{"formula": "ScInF6", "sg": "R-3", "case": "temperature: 100", "xc": "Boltzmann equation in r2SCAN", "directionally averaged lattice thermal conductivity κL at 100 K from the r2SCAN phonon BTE [W/(m·K)]": 11.23, "lowest directional κL at 100 K (r2SCAN, phonon BTE) [W/(m·K)]": 9.43, "κL anisotropy (max/min) at 100 K from the r²SCAN phonon BTE": 1.57, "average phonon broadening relative to mode frequency at 100 K from the BTE with the r2SCAN functional [%]": 1.01, "relative coherence contribution to the lattice thermal conductivity at 100 K (BTE, r2SCAN) [%]": 1.04}